formula; space group; system; method; remark; result
W2IrRh5; Amm2; -; MS-B86bl; -; volume 14 Å^3/atom
PdPt3S8; No. 12; -; HSE06 hybrid DFT; doubtful: it includes the strain energy of another functional's geometry; mixing energy relative to PtS2 and PdS2 in the Pnnm structure 68.17 meV per atom
Mo3W; No. 225; -; SG4; -; volume 15 Å^3/atom
Ti5MoC6; C2/m; (010) surface, 4.6 Å film; WC; -; DOS near EF (about ±0.2 eV) 0.575 states/eV per atom
Ga12Al4AsN13P2; Pm; close pair; TM; -; DOS near EF (about ±0.4 eV) 0.047 states/eV per atom
Zr4CO; No. 30; neutral Zr vacancy (next to 1 C and 2 O), 24-atom cell, chemical potentials of the pure elements; DFT (PBEsol); -; formation enthalpy 3.3 eV
tetragonal strontium tungstate; -; Lu dopant on a Sr site, x_Lu = 25%; DD-PBE0; -; "theoretical largest gap near EF 3.868 eV; theoretical HOMO-LUMO gap 2.235 eV; net spin magnetic moment per cell 1 μB"
Ca2Ni3AgSb4; No. 115; -; r2SCAN meta-GGA; -; "unit-cell parameter a 4.457 Å; c 10.51 Å"
V3Ir2; No. 69; -; MACE-MPA-0 (machine-learned potential); -; volume 13 Å^3/atom
Fe6AlGe; No. 187; neutral Ge-on-Fe antisite (site 2 of 2), 24-atom cell, chemical potentials of the pure elements; vdW-DF-cx; doubtful: it includes the strain energy of another functional's geometry; formation enthalpy 0.6 eV
MgZn2SSe2; No. 8; -; GW (G0W0@r2SCAN); -; "theoretical largest gap near EF 3.239 eV; theoretical HOMO-LUMO gap 3.239 eV"
magnesium orthovanadate (Mg3V2O8); No. 64; Ir dopant on a vanadium site, on 1 of 4 sublattice sites; HSE06 hybrid DFT; -; "unit-cell parameter a 6.096 Å; length of lattice vector b 11.43 Å; c 8.342 Å; average distance from the dopant site to its 4 nearest neighbors 1.850 Å; volumetric strain based on volume per atom 1.640 %"